Calculated properties

According to DFT (PBEsol), KTlS3 (space group Cmc2_1, No. 36) has a mean electron effective mass of 0.32 electron masses.
At the r2SCAN meta-GGA level, NaLi2AcP2 (space group P-3m1, No. 164) (remark: without LO-TO splitting) shows a highest zone-center phonon frequency of 369 cm⁻¹.